CoBeSi (P-62m) by a learned potential, which relaxed it where DFT didn't → equilibrium volume predicted by a machine-learned interatomic potential 10.01 Å³ per atom, formation energy ΔE_f predicted by a machine-learned interatomic potential (MLIP) for its own relaxed structure -0.256 eV/atom, energy above hull after MLIP-only relaxation 127 meV/atom